Computed values

DFT-PBEsol gives Be3ZnSeTe3 (R3m) (remark: without LO-TO splitting) a highest zone-center phonon of 533 cm⁻¹.
MS2 predicts that Ti3Si (I4/mmm, No. 139) (remark: doubtful: it includes the strain energy of another functional's geometry) has a formation energy of -0.38 eV per atom.